Relaxed structures from a DFT study of the reaction O-VOCl2* + NH3 → O-VOCl(NH2)* + HCl (co-reactant's ligand exchange; following O-H* + VOCl3 → O-VOCl2* + HCl; the grafted V is bonded to one O of the surface) on α-cristobalite SiO2(101) with 4.9 single silanols per nm²

They can include metastable forms and reference structures, such as a clean host or a free molecule. Learned potentials proposed many of the starting structures, and made any amorphous part.

A slab (Cl2H18NO65Si32V), relaxed in r2SCAN+rVV10 with the first 40 atoms held:
119
Lattice="12.8567 0 0 -2.0524 12.6918 0 0 0 25" pbc="T T F"
H 7.08 2.814 6
H 3.353 5.987 6
H -0.375 9.16 6
H 8.755 12.333 6
H 1.73 0.184 6.474
H 10.859 3.357 6.474
H 7.132 6.53 6.474
H 3.405 9.703 6.474
O 5.86 1.102 7.332
O 2.133 4.275 7.332
O 11.262 7.448 7.332
O 7.535 10.621 7.332
Si 6.589 2.542 7.355
Si 2.862 5.715 7.355
Si -0.866 8.888 7.355
Si 8.264 12.061 7.355
Si 2.254 0.295 7.843
O 9.267 0.518 7.774
Si 11.383 3.467 7.843
O 5.539 3.691 7.774
Si 7.656 6.64 7.843
O 1.812 6.864 7.774
Si 3.929 9.813 7.843
O 10.941 10.037 7.774
O 0 2.816 7.898
O 9.129 5.989 7.898
O 5.402 9.162 7.898
O 1.675 12.335 7.898
Si 5.232 0.017 8.345
O 2.383 1.84 8.29
Si 1.505 3.19 8.345
O 11.512 5.013 8.29
Si 10.634 6.363 8.345
O 7.785 8.186 8.29
Si 6.907 9.536 8.345
O 4.058 11.358 8.29
O 7.806 2.577 8.414
O 4.078 5.75 8.414
O 0.351 8.923 8.414
O 9.481 12.096 8.414
Si 9.11 1.723 8.846
O 10.409 2.679 8.862
Si 5.377 4.89 8.851
O 6.678 5.848 8.863
Si 1.646 8.065 8.851
O 2.953 9.017 8.865
Si 10.779 11.237 8.854
O -0.773 12.191 8.864
O 5.253 0.627 9.838
O 1.544 3.834 9.821
O 10.675 7.018 9.816
O 6.891 10.159 9.841
O 8.946 1.158 10.348
O 5.194 4.29 10.34
O 1.417 7.494 10.344
O 10.573 10.667 10.351
O 0.16 2.111 11.227
O 9.209 5.34 11.185
Si 4.609 0.375 11.293
Si 0.897 3.552 11.266
Si 10.007 6.748 11.252
O 5.458 8.519 11.307
Si 6.276 9.916 11.315
O 1.788 11.643 11.299
O 3.586 1.579 11.63
O -0.157 4.724 11.612
O 8.99 7.942 11.613
O 5.291 11.136 11.724
Si 9.461 1.394 11.865
Si 5.693 4.497 11.867
Si 1.926 7.64 11.872
Si 11.091 10.836 11.877
O 3.396 6.996 12.025
O -0.295 10.197 12.045
O 10.919 0.756 12.105
O 7.172 3.891 12.095
O 9.59 2.961 12.237
O 5.808 6.066 12.223
Si 8.708 4.308 12.335
O 2.07 9.19 12.319
O -1.629 12.393 12.288
O 5.782 0.426 12.406
Si 12.471 1.094 12.373
O 2.062 3.596 12.388
O 11.166 6.732 12.379
Si 4.923 7.406 12.361
O 7.465 9.904 12.406
Si 1.235 10.576 12.395
Si -0.384 5.856 12.749
O 8.391 0.66 12.818
Si 3.375 2.725 12.757
O 4.658 3.707 12.829
O 0.897 6.842 12.833
Si 8.787 9.055 12.775
O 10.056 10.054 12.843
Si 5.09 12.34 12.787
O -0.174 1.8 13.827
O 8.905 5.029 13.788
O 5.123 7.948 13.875
O 1.402 11.258 13.859
H 0.719 1.737 14.193
O 3.021 2.036 14.19
H 9.801 4.983 14.152
O -0.742 5.143 14.168
H 8.638 7.337 14.173
O 8.551 8.299 14.202
H -0.404 4.252 14.311
H 4.389 8.397 14.328
O 4.913 11.784 14.302
H 3.467 1.213 14.411
H 1.949 10.799 14.512
Cl 7.666 11.441 15.341
H 6.88 8.721 15.458
V 5.525 10.966 15.734
Cl 3.577 9.654 15.851
N 6.412 9.105 16.285
H 5.743 8.422 16.625
H 7.135 9.256 16.98
O 5.258 11.818 17.011

A slab (Cl2H18NO65Si32V), relaxed in r2SCAN+rVV10 with the first 40 atoms held:
119
Lattice="12.8567 0 0 -2.0524 12.6918 0 0 0 25" pbc="T T F"
H 7.08 2.814 6
H 3.353 5.987 6
H -0.375 9.16 6
H 8.755 12.333 6
H 1.73 0.184 6.474
H 10.859 3.357 6.474
H 7.132 6.53 6.474
H 3.405 9.703 6.474
O 5.86 1.102 7.332
O 2.133 4.275 7.332
O 11.262 7.448 7.332
O 7.535 10.621 7.332
Si 6.589 2.542 7.355
Si 2.862 5.715 7.355
Si -0.866 8.888 7.355
Si 8.264 12.061 7.355
Si 2.254 0.295 7.843
O 9.267 0.518 7.774
Si 11.383 3.467 7.843
O 5.539 3.691 7.774
Si 7.656 6.64 7.843
O 1.812 6.864 7.774
Si 3.929 9.813 7.843
O 10.941 10.037 7.774
O 0 2.816 7.898
O 9.129 5.989 7.898
O 5.402 9.162 7.898
O 1.675 12.335 7.898
Si 5.232 0.017 8.345
O 2.383 1.84 8.29
Si 1.505 3.19 8.345
O 11.512 5.013 8.29
Si 10.634 6.363 8.345
O 7.785 8.186 8.29
Si 6.907 9.536 8.345
O 4.058 11.358 8.29
O 7.806 2.577 8.414
O 4.078 5.75 8.414
O 0.351 8.923 8.414
O 9.481 12.096 8.414
Si 10.775 11.236 8.844
Si 9.11 1.721 8.852
O 10.408 2.679 8.863
Si 5.378 4.892 8.853
O 6.679 5.848 8.863
Si 1.649 8.065 8.855
O 2.954 9.019 8.863
O -0.776 12.188 8.868
O 5.245 0.659 9.825
O 1.531 3.831 9.824
O 10.677 7.016 9.816
O 6.904 10.167 9.836
O 5.198 4.305 10.348
O 10.519 10.634 10.319
O 8.97 1.149 10.36
O 1.453 7.492 10.351
O 9.221 5.342 11.203
Si 4.602 0.399 11.282
O 0.137 2.145 11.269
Si 0.892 3.578 11.278
Si 10.008 6.755 11.253
O 5.509 8.517 11.325
Si 6.295 9.928 11.31
O 1.817 11.653 11.261
O 3.578 1.595 11.645
O -0.142 4.766 11.629
O 8.987 7.954 11.598
O 5.292 11.14 11.692
Si 11.09 10.81 11.818
Si 9.47 1.384 11.884
Si 5.696 4.512 11.877
Si 1.952 7.693 11.882
O -0.302 10.159 11.93
O 7.175 3.904 12.104
O 3.418 7.052 12.081
O 10.928 0.757 12.173
O 9.581 2.951 12.25
O -1.624 12.371 12.2
Si 8.713 4.309 12.349
O 5.806 6.075 12.251
O 2.073 9.248 12.281
O 5.799 0.459 12.374
Si 12.495 1.074 12.381
O 2.059 3.608 12.395
O 11.163 6.764 12.384
Si 4.948 7.437 12.406
O 7.491 9.959 12.398
Si 1.201 10.612 12.353
Si 5.08 12.336 12.749
O 8.403 0.627 12.837
Si 3.375 2.743 12.775
O 4.666 3.714 12.835
Si -0.369 5.913 12.753
O 0.906 6.899 12.834
Si 8.791 9.068 12.756
O 10.082 10.049 12.841
O 8.923 5.016 13.806
O 1.27 11.316 13.79
O -0.062 1.656 13.876
O 5.059 8.033 13.907
H 0.877 1.766 14.096
O 2.995 2.095 14.214
H 9.821 4.965 14.162
O -0.739 5.233 14.187
O 8.501 8.35 14.185
H 8.71 7.411 14.255
H 5.936 8.207 14.264
O 4.863 11.7 14.251
H 0.447 11.314 14.376
H -0.235 4.462 14.466
H 3.624 1.49 14.638
H -1.628 10.604 14.965
H -1.481 12.213 15.153
N -0.986 11.333 15.262
O 4.994 0.46 15.502
V 3.98 11.988 15.72
H -0.817 11.2 16.252
Cl 2.989 10.231 16.435
Cl 5.38 12.65 17.205

A slab (Cl2H18NO65Si32V), relaxed in r2SCAN+rVV10 with the first 40 atoms held:
119
Lattice="12.8567 0 0 -2.0524 12.6918 0 0 0 25" pbc="T T F"
H 7.08 2.814 6
H 3.353 5.987 6
H -0.375 9.16 6
H 8.755 12.333 6
H 1.73 0.184 6.474
H 10.859 3.357 6.474
H 7.132 6.53 6.474
H 3.405 9.703 6.474
O 5.86 1.102 7.332
O 2.133 4.275 7.332
O 11.262 7.448 7.332
O 7.535 10.621 7.332
Si 6.589 2.542 7.355
Si 2.862 5.715 7.355
Si -0.866 8.888 7.355
Si 8.264 12.061 7.355
Si 2.254 0.295 7.843
O 9.267 0.518 7.774
Si 11.383 3.467 7.843
O 5.539 3.691 7.774
Si 7.656 6.64 7.843
O 1.812 6.864 7.774
Si 3.929 9.813 7.843
O 10.941 10.037 7.774
O 0 2.816 7.898
O 9.129 5.989 7.898
O 5.402 9.162 7.898
O 1.675 12.335 7.898
Si 5.232 0.017 8.345
O 2.383 1.84 8.29
Si 1.505 3.19 8.345
O 11.512 5.013 8.29
Si 10.634 6.363 8.345
O 7.785 8.186 8.29
Si 6.907 9.536 8.345
O 4.058 11.358 8.29
O 7.806 2.577 8.414
O 4.078 5.75 8.414
O 0.351 8.923 8.414
O 9.481 12.096 8.414
Si 9.107 1.721 8.852
O 10.408 2.677 8.863
Si 5.377 4.89 8.85
O 6.678 5.847 8.864
Si 1.654 8.066 8.863
O 2.953 9.025 8.861
Si 10.774 11.237 8.851
O -0.775 12.187 8.865
O 5.264 0.659 9.822
O 1.52 3.826 9.827
O 10.69 7.007 9.817
O 6.882 10.177 9.828
O 5.182 4.288 10.337
O 10.512 10.673 10.341
O 8.929 1.162 10.357
O 1.518 7.515 10.382
O 9.164 5.372 11.196
Si 9.978 6.773 11.236
O 1.695 11.719 11.203
Si 4.563 0.425 11.251
O 0.069 2.171 11.26
Si 0.851 3.591 11.272
O 5.416 8.567 11.305
Si 6.234 9.966 11.288
O 8.972 7.999 11.518
O 3.557 1.65 11.558
O -0.16 4.808 11.598
O 5.251 11.192 11.659
Si 9.392 1.405 11.892
Si 5.642 4.523 11.871
Si 1.922 7.752 11.94
Si 11.016 10.86 11.868
O -0.366 10.232 12.006
O 7.122 3.939 12.136
O 10.85 0.782 12.172
O 9.519 2.977 12.246
O 5.738 6.098 12.193
Si 8.665 4.34 12.349
O 3.387 7.172 12.305
O 2.001 9.323 12.308
Si 1.144 10.691 12.334
O -1.707 12.42 12.265
O 5.705 0.438 12.395
Si 12.406 1.127 12.397
O 2.011 3.618 12.401
O 11.11 6.772 12.391
Si 4.959 7.489 12.43
O 7.424 9.95 12.38
Si 3.331 2.74 12.736
Si -0.409 5.929 12.744
Si 8.731 9.068 12.713
O 8.308 0.67 12.837
O 4.598 3.744 12.833
O 0.841 6.95 12.839
O 10.001 10.059 12.847
Si 5.009 12.34 12.777
O 1.261 11.483 13.749
O 8.895 5.064 13.798
O -0.198 1.801 13.859
O 5.383 8.06 13.908
H 6.35 8.142 14.011
O 3.001 1.973 14.133
H 8.685 7.306 14.099
O 8.371 8.221 14.066
H 3.313 1.061 14.215
H 0.71 1.751 14.189
H 9.793 4.996 14.152
O -0.756 5.201 14.16
O 4.78 11.693 14.243
H -0.375 4.331 14.319
H 1.728 11.018 14.466
Cl 2.969 9.719 15.623
Cl 7.216 10.799 15.627
V 4.987 10.809 15.757
H 5.283 8.231 16.03
N 5.382 8.94 16.758
O 4.723 11.787 16.942
H 6.317 8.893 17.147
H 4.689 8.748 17.473

A slab (Cl2H18NO65Si32V), relaxed in r2SCAN+rVV10 with the first 40 atoms held:
119
Lattice="12.8567 0 0 -2.0524 12.6918 0 0 0 25" pbc="T T F"
H 7.08 2.814 6
H 3.353 5.987 6
H -0.375 9.16 6
H 8.755 12.333 6
H 1.73 0.184 6.474
H 10.859 3.357 6.474
H 7.132 6.53 6.474
H 3.405 9.703 6.474
O 5.86 1.102 7.332
O 2.133 4.275 7.332
O 11.262 7.448 7.332
O 7.535 10.621 7.332
Si 6.589 2.542 7.355
Si 2.862 5.715 7.355
Si -0.866 8.888 7.355
Si 8.264 12.061 7.355
Si 2.254 0.294 7.843
O 9.266 0.518 7.774
Si 11.383 3.467 7.843
O 5.539 3.691 7.774
Si 7.656 6.64 7.843
O 1.812 6.864 7.774
Si 3.929 9.813 7.843
O 10.942 10.037 7.774
O 0 2.816 7.898
O 9.129 5.989 7.898
O 5.402 9.162 7.898
O 1.675 12.335 7.898
Si 5.232 0.017 8.345
O 2.383 1.84 8.29
Si 1.505 3.19 8.345
O 11.512 5.013 8.29
Si 10.634 6.363 8.345
O 7.785 8.186 8.29
Si 6.907 9.536 8.345
O 4.058 11.358 8.29
O 7.806 2.577 8.414
O 4.078 5.75 8.414
O 0.351 8.923 8.414
O 9.48 12.096 8.414
Si 9.109 1.722 8.847
Si 10.773 11.238 8.848
O 10.409 2.678 8.863
Si 5.378 4.892 8.853
O 6.679 5.849 8.863
Si 1.65 8.065 8.855
O 2.952 9.022 8.865
O -0.772 12.184 8.867
O 5.258 0.627 9.838
O 1.546 3.815 9.834
O 10.672 7.013 9.818
O 6.902 10.174 9.828
O 8.939 1.148 10.343
O 10.502 10.672 10.336
O 5.198 4.311 10.35
O 1.469 7.495 10.358
O 0.161 2.095 11.244
O 9.23 5.324 11.203
Si 4.622 0.4 11.298
Si 0.905 3.533 11.284
Si 10.011 6.74 11.259
O 5.494 8.522 11.301
Si 6.278 9.939 11.296
O 1.766 11.684 11.325
O 3.611 1.614 11.626
O -0.137 4.717 11.634
O 8.984 7.932 11.611
O 5.269 11.142 11.671
Si 11.057 10.81 11.846
Si 9.458 1.365 11.862
Si 5.708 4.518 11.876
Si 1.944 7.667 11.898
O -0.33 10.149 11.906
O 10.92 0.722 12.082
O 7.181 3.9 12.093
O 3.424 7.072 12.132
O 9.589 2.929 12.237
O 5.815 6.084 12.249
Si 8.724 4.287 12.349
O 2.034 9.226 12.329
Si 1.16 10.58 12.343
O -1.626 12.358 12.289
O 5.787 0.427 12.415
Si 12.466 1.062 12.373
O 2.057 3.554 12.423
O 11.178 6.738 12.378
Si 4.967 7.449 12.399
O 7.474 9.956 12.381
O 8.401 0.613 12.813
Si 3.406 2.735 12.782
O 4.671 3.736 12.843
Si -0.372 5.864 12.755
O 0.909 6.851 12.835
Si 8.76 9.057 12.756
O 10.059 10.02 12.843
Si 5.088 12.306 12.785
O -0.202 1.744 13.84
O 8.927 4.986 13.806
O 5.145 8.069 13.897
O 1.21 11.121 13.877
H 1.135 12.059 14.078
H 0.666 1.656 14.25
O 3.109 2.016 14.209
H 9.808 4.902 14.194
O -0.734 5.178 14.186
H 6.059 8.177 14.197
O 8.379 8.342 14.167
H 8.731 7.46 14.332
O 4.926 11.65 14.253
H -0.331 4.328 14.389
H 3.835 1.651 14.738
H 2.558 10.282 14.999
H 4.021 9.529 15.124
O 4.89 0.204 15.573
N 3.374 10.155 15.602
V 4.212 12.153 15.823
Cl 7.676 1.131 16.1
H 3.082 9.732 16.475
Cl 4.371 11.502 17.939

A slab (Cl2H15O65Si32V), relaxed in r2SCAN+rVV10 with the first 40 atoms held:
115
Lattice="12.8567 0 0 -2.0524 12.6918 0 0 0 25" pbc="T T F"
H 7.08 2.814 6
H 3.353 5.987 6
H -0.375 9.16 6
H 8.755 12.333 6
H 1.73 0.184 6.474
H 10.859 3.357 6.474
H 7.132 6.53 6.474
H 3.405 9.703 6.474
O 5.86 1.102 7.332
O 2.133 4.275 7.332
O 11.262 7.448 7.332
O 7.535 10.621 7.332
Si 6.589 2.542 7.355
Si 2.862 5.715 7.355
Si -0.866 8.888 7.355
Si 8.264 12.061 7.355
Si 2.254 0.294 7.843
O 9.266 0.518 7.774
Si 11.383 3.467 7.843
O 5.539 3.691 7.774
Si 7.656 6.64 7.843
O 1.812 6.864 7.774
Si 3.929 9.813 7.843
O 10.942 10.037 7.774
O 0 2.816 7.898
O 9.129 5.989 7.898
O 5.402 9.162 7.898
O 1.675 12.335 7.898
Si 5.232 0.017 8.345
O 2.383 1.84 8.29
Si 1.505 3.19 8.345
O 11.512 5.013 8.29
Si 10.634 6.363 8.345
O 7.785 8.186 8.29
Si 6.907 9.536 8.345
O 4.058 11.358 8.29
O 7.806 2.577 8.414
O 4.078 5.75 8.414
O 0.351 8.923 8.414
O 9.48 12.096 8.414
Si 9.109 1.721 8.847
Si 10.775 11.238 8.849
O 10.409 2.677 8.864
Si 5.378 4.891 8.853
O 6.679 5.849 8.863
Si 1.649 8.064 8.856
O 2.952 9.021 8.864
O -0.773 12.188 8.866
O 5.254 0.64 9.833
O 1.541 3.821 9.83
O 10.672 7.016 9.816
O 6.9 10.171 9.832
O 8.941 1.144 10.347
O 5.203 4.299 10.346
O 10.525 10.675 10.34
O 1.456 7.492 10.354
O 0.149 2.109 11.243
O 9.224 5.336 11.204
Si 4.606 0.396 11.286
Si 0.895 3.547 11.278
Si 10.009 6.751 11.256
O 5.499 8.514 11.306
Si 6.287 9.924 11.304
O 1.778 11.67 11.293
O 3.592 1.601 11.633
O -0.144 4.731 11.629
O 8.988 7.946 11.608
O 5.279 11.133 11.69
Si 9.462 1.374 11.862
Si 5.706 4.511 11.872
Si 1.95 7.668 11.89
O -0.312 10.172 11.947
Si 11.075 10.822 11.853
O 10.919 0.729 12.104
O 7.182 3.896 12.103
O 3.423 7.048 12.088
O 9.589 2.938 12.231
O 5.817 6.075 12.237
Si 8.723 4.296 12.348
O 2.058 9.227 12.303
O -1.62 12.376 12.287
O 5.788 0.437 12.394
Si 12.468 1.075 12.376
O 2.052 3.568 12.411
O 11.174 6.749 12.377
Si 4.958 7.436 12.399
O 7.479 9.955 12.392
Si 1.196 10.584 12.356
O 8.399 0.627 12.825
Si 3.391 2.739 12.776
O 4.671 3.722 12.835
Si -0.372 5.88 12.752
O 0.91 6.859 12.831
Si 8.775 9.064 12.763
O 10.064 10.04 12.843
Si 5.085 12.325 12.754
O -0.19 1.755 13.843
O 8.936 4.985 13.809
O 5.089 8.034 13.895
O 1.321 11.171 13.863
H 0.937 12.029 14.061
H 0.699 1.72 14.216
O 3.074 2.043 14.21
H 9.837 4.942 14.161
O -0.747 5.189 14.179
H 5.975 8.179 14.246
O 8.431 8.348 14.179
H 8.743 7.447 14.314
O 4.903 11.7 14.263
H -0.328 4.35 14.393
H 3.801 1.657 14.723
O 5.031 0.454 15.505
V 4.08 12.04 15.755
Cl 3.19 10.283 16.574
Cl 7.553 0.156 17.138

A slab (ClH17NO65Si32V), relaxed in r2SCAN+rVV10 with the first 40 atoms held:
117
Lattice="12.8567 0 0 -2.0524 12.6918 0 0 0 25" pbc="T T F"
H 7.08 2.814 6
H 3.353 5.987 6
H -0.375 9.16 6
H 8.755 12.333 6
H 1.73 0.184 6.474
H 10.859 3.357 6.474
H 7.132 6.53 6.474
H 3.405 9.703 6.474
O 5.86 1.102 7.332
O 2.133 4.275 7.332
O 11.262 7.448 7.332
O 7.535 10.621 7.332
Si 6.589 2.542 7.355
Si 2.862 5.715 7.355
Si -0.866 8.888 7.355
Si 8.264 12.061 7.355
Si 2.254 0.295 7.843
O 9.267 0.518 7.774
Si 11.383 3.467 7.843
O 5.539 3.691 7.774
Si 7.656 6.64 7.843
O 1.812 6.864 7.774
Si 3.929 9.813 7.843
O 10.941 10.037 7.774
O 0 2.816 7.898
O 9.129 5.989 7.898
O 5.402 9.162 7.898
O 1.675 12.335 7.898
Si 5.232 0.017 8.345
O 2.383 1.84 8.29
Si 1.505 3.19 8.345
O 11.512 5.013 8.29
Si 10.634 6.363 8.345
O 7.785 8.186 8.29
Si 6.907 9.536 8.345
O 4.058 11.358 8.29
O 7.806 2.577 8.414
O 4.078 5.75 8.414
O 0.351 8.923 8.414
O 9.481 12.096 8.414
Si 9.11 1.723 8.845
Si 10.77 11.235 8.847
O 10.409 2.679 8.862
Si 5.379 4.892 8.852
O 6.678 5.85 8.863
Si 1.65 8.065 8.857
O 2.952 9.022 8.864
O -0.772 12.181 8.868
O 1.556 3.833 9.824
O 10.684 7.024 9.812
O 6.91 10.169 9.831
O 5.24 0.603 9.852
O 8.952 1.152 10.346
O 5.207 4.303 10.347
O 10.47 10.66 10.322
O 1.474 7.494 10.36
O 0.214 2.093 11.232
O 9.225 5.347 11.181
Si 10.019 6.754 11.249
Si 4.644 0.398 11.337
Si 0.927 3.544 11.277
O 5.485 8.557 11.335
Si 6.301 9.954 11.306
O 1.823 11.673 11.437
O -0.138 4.708 11.627
O 8.995 7.946 11.603
O 3.639 1.613 11.676
O 5.324 11.187 11.672
Si 9.504 1.398 11.849
O -0.326 10.116 11.802
Si 11.068 10.794 11.817
Si 5.721 4.525 11.868
Si 1.944 7.667 11.902
O 10.96 0.753 12.07
O 7.196 3.91 12.093
O 3.427 7.073 12.132
O 9.624 2.966 12.207
O 5.831 6.098 12.214
O -1.606 12.344 12.237
Si 8.739 4.309 12.331
O 2.023 9.218 12.347
O 5.845 0.463 12.424
Si 12.517 1.056 12.354
O 2.087 3.596 12.403
O 11.182 6.733 12.372
Si 4.969 7.449 12.402
O 7.498 9.965 12.39
Si 1.115 10.559 12.379
Si -0.37 5.855 12.749
O 8.457 0.667 12.833
Si 3.416 2.764 12.8
O 4.691 3.757 12.848
O 0.913 6.835 12.833
Si 8.784 9.061 12.76
O 10.085 10.018 12.843
Si 5.154 12.356 12.773
O -0.131 1.721 13.825
O 8.951 5.004 13.791
O 5.146 8.02 13.921
O 0.862 11.08 13.885
H 0.749 1.635 14.214
O 3.083 2.115 14.249
H 9.848 4.948 14.15
O -0.744 5.164 14.175
H 6.058 8.136 14.222
O 8.409 8.333 14.166
H 8.743 7.439 14.304
H 1.443 11.714 14.327
O 5.035 11.702 14.26
H -0.347 4.309 14.372
H 3.731 1.556 14.697
H 3.792 9.095 15.139
H 2.212 9.695 15.284
N 3.199 9.873 15.429
O 2.672 12.529 15.412
V 3.898 11.521 15.58
Cl 4.891 11.79 17.482

A slab (ClH17NO65Si32V), relaxed in r2SCAN+rVV10 with the first 40 atoms held:
117
Lattice="12.8567 0 0 -2.0524 12.6918 0 0 0 25" pbc="T T F"
H 7.08 2.814 6
H 3.353 5.987 6
H -0.375 9.16 6
H 8.755 12.333 6
H 1.73 0.184 6.474
H 10.859 3.357 6.474
H 7.132 6.53 6.474
H 3.405 9.703 6.474
O 5.86 1.102 7.332
O 2.133 4.275 7.332
O 11.262 7.448 7.332
O 7.535 10.621 7.332
Si 6.589 2.542 7.355
Si 2.862 5.715 7.355
Si -0.866 8.888 7.355
Si 8.264 12.061 7.355
Si 2.254 0.295 7.843
O 9.267 0.518 7.774
Si 11.383 3.467 7.843
O 5.539 3.691 7.774
Si 7.656 6.64 7.843
O 1.812 6.864 7.774
Si 3.929 9.813 7.843
O 10.941 10.037 7.774
O 0 2.816 7.898
O 9.129 5.989 7.898
O 5.402 9.162 7.898
O 1.675 12.335 7.898
Si 5.232 0.017 8.345
O 2.383 1.84 8.29
Si 1.505 3.19 8.345
O 11.512 5.013 8.29
Si 10.634 6.363 8.345
O 7.785 8.186 8.29
Si 6.907 9.536 8.345
O 4.058 11.358 8.29
O 7.806 2.577 8.414
O 4.078 5.75 8.414
O 0.351 8.923 8.414
O 9.481 12.096 8.414
Si 9.108 1.722 8.849
O 10.408 2.678 8.863
Si 5.378 4.892 8.854
O 6.679 5.848 8.863
Si 1.648 8.065 8.852
O 2.953 9.018 8.865
Si 10.777 11.238 8.852
O -0.774 12.19 8.864
O 5.256 0.634 9.836
O 1.537 3.835 9.821
O 10.671 7.012 9.818
O 6.912 10.156 9.836
O 10.551 10.671 10.347
O 8.937 1.156 10.351
O 5.192 4.316 10.353
O 1.435 7.498 10.35
O 0.122 2.136 11.228
O 9.185 5.359 11.206
Si 4.597 0.391 11.286
Si 0.877 3.569 11.263
Si 9.988 6.765 11.252
O 5.462 8.537 11.32
Si 6.271 9.942 11.299
O 1.752 11.671 11.277
O 3.585 1.606 11.615
O -0.164 4.758 11.6
O 8.98 7.978 11.582
O 5.28 11.175 11.63
Si 9.429 1.393 11.876
Si 5.671 4.523 11.888
Si 1.914 7.674 11.885
Si 11.061 10.85 11.873
O -0.325 10.212 12.035
O 10.892 0.769 12.131
O 7.147 3.92 12.126
O 3.386 7.052 12.093
O 9.551 2.962 12.238
O 5.778 6.09 12.264
O 2.038 9.229 12.314
O -1.656 12.41 12.276
O 5.758 0.418 12.414
Si 12.446 1.112 12.376
O 2.038 3.604 12.389
Si 8.69 4.322 12.355
O 11.143 6.754 12.385
Si 4.918 7.449 12.393
O 7.444 9.951 12.409
Si 1.199 10.612 12.378
Si -0.4 5.881 12.744
O 8.364 0.645 12.83
Si 3.355 2.736 12.754
O 4.629 3.729 12.838
O 0.874 6.877 12.836
Si 8.757 9.073 12.759
O 10.03 10.069 12.844
Si 5.068 12.313 12.762
O -0.18 1.813 13.83
O 8.911 5.022 13.812
O 1.363 11.295 13.842
O 5.01 8.061 13.901
H 0.722 1.765 14.176
O 2.995 2.027 14.174
H 9.808 4.964 14.169
O -0.748 5.158 14.161
H 8.724 7.401 14.249
O 8.443 8.319 14.161
O 4.905 11.605 14.206
H -0.405 4.268 14.3
H 5.884 8.177 14.296
H 3.417 1.184 14.376
H 1.929 10.808 14.47
H 3.304 8.892 15.069
N 3.126 9.732 15.617
V 4.542 10.887 15.769
H 2.416 9.602 16.325
Cl 6.279 9.846 16.535
O 4.053 11.955 16.803

A slab (ClH17NO65Si32V), relaxed in r2SCAN+rVV10 with the first 40 atoms held:
117
Lattice="12.8567 0 0 -2.0524 12.6918 0 0 0 25" pbc="T T F"
H 7.08 2.814 6
H 3.353 5.987 6
H -0.375 9.16 6
H 8.755 12.333 6
H 1.73 0.184 6.474
H 10.859 3.357 6.474
H 7.132 6.53 6.474
H 3.405 9.703 6.474
O 5.86 1.102 7.332
O 2.133 4.275 7.332
O 11.262 7.448 7.332
O 7.535 10.621 7.332
Si 6.589 2.542 7.355
Si 2.862 5.715 7.355
Si -0.866 8.888 7.355
Si 8.264 12.061 7.355
Si 2.254 0.295 7.843
O 9.267 0.518 7.774
Si 11.383 3.467 7.843
O 5.539 3.691 7.774
Si 7.656 6.64 7.843
O 1.812 6.864 7.774
Si 3.929 9.813 7.843
O 10.941 10.037 7.774
O 0 2.816 7.898
O 9.129 5.989 7.898
O 5.402 9.162 7.898
O 1.675 12.335 7.898
Si 5.232 0.017 8.345
O 2.383 1.84 8.29
Si 1.505 3.19 8.345
O 11.512 5.013 8.29
Si 10.634 6.363 8.345
O 7.785 8.186 8.29
Si 6.907 9.536 8.345
O 4.058 11.358 8.29
O 7.806 2.577 8.414
O 4.078 5.75 8.414
O 0.351 8.923 8.414
O 9.481 12.096 8.414
Si 9.109 1.722 8.846
O 10.408 2.679 8.862
Si 5.377 4.89 8.853
O 6.678 5.848 8.864
Si 1.648 8.066 8.856
O 2.954 9.018 8.864
Si 10.777 11.237 8.85
O -0.774 12.189 8.865
O 5.266 0.627 9.839
O 1.537 3.834 9.822
O 10.66 7.015 9.819
O 6.911 10.163 9.834
O 8.943 1.149 10.344
O 5.192 4.294 10.344
O 10.541 10.667 10.341
O 1.439 7.51 10.359
O 0.125 2.135 11.229
O 9.184 5.356 11.206
Si 4.603 0.376 11.287
Si 0.882 3.566 11.266
Si 9.988 6.759 11.257
O 5.478 8.521 11.301
Si 6.27 9.931 11.295
O 1.758 11.657 11.267
O 3.588 1.589 11.61
O -0.156 4.753 11.609
O 8.977 7.964 11.614
O 5.273 11.153 11.651
Si 9.44 1.392 11.865
Si 5.673 4.503 11.878
Si 1.922 7.68 11.897
Si 11.066 10.846 11.862
O -0.326 10.197 12.009
O 10.899 0.759 12.128
O 7.152 3.902 12.119
O 3.393 7.051 12.087
O 9.564 2.959 12.226
O 5.779 6.072 12.234
O 2.037 9.234 12.332
O -1.646 12.405 12.261
O 5.757 0.397 12.426
Si 12.453 1.105 12.371
O 2.047 3.592 12.388
Si 8.691 4.312 12.35
O 11.148 6.749 12.383
Si 4.929 7.436 12.382
O 7.444 9.952 12.407
Si 1.192 10.61 12.374
Si -0.393 5.882 12.748
O 8.367 0.649 12.813
Si 3.36 2.717 12.751
O 4.635 3.71 12.834
O 0.879 6.874 12.838
Si 8.76 9.084 12.764
O 10.034 10.076 12.843
Si 5.08 12.309 12.764
O -0.173 1.791 13.832
O 8.911 5.005 13.811
O 1.309 11.347 13.816
O 5.061 8.036 13.883
H 0.733 1.753 14.171
O 3.007 1.993 14.167
H 9.813 4.955 14.158
O -0.756 5.166 14.166
H 5.941 8.306 14.171
O 8.434 8.373 14.193
O 4.98 11.645 14.241
H 3.359 1.106 14.307
H -0.381 4.295 14.332
H 8.714 7.457 14.3
H 1.772 10.886 14.535
O 3.057 10.345 15.736
V 4.493 11.002 15.795
N 5.619 9.703 16.359
H 6.623 9.825 16.421
H 5.326 8.756 16.559
Cl 4.489 12.631 17.223
